Computed values

InGa2Al3P6 [P-4m2], neutral Ga interstitial, 24-atom cell / HSE (remark: doubtful) / net spin moment of the cell: 0.000 μB / largest spin moment on one atom: 0.000 μB
BrCl<sub>2</sub>NbO [C2], neutral vacant oxygen site, periodic cell with 30 atoms / rVV10 / net spin moment of the cell: 2 μB / largest spin moment on one atom: 0.432 μB
scandium copper zirconium selenide ScCuZrSe<sub>4</sub> [Imma], neutral vacant selenium site (next to 1 Cu, 2 Sc and 1 Zr), periodic cell with 28 atoms / r²SCAN+D3(BJ) (remark: doubtful) / net spin moment of the cell: 0.444 μB / largest spin moment on one atom: 0.091 μB
calcium titanium fluoride CaTiF<sub>6</sub> [C2/m], lutetium-for-calcium substitution, on 1 of 4 sublattice sites / BEEF-vdW / net spin moment of the cell: 1 μB / largest spin moment on one atom: 0.357 μB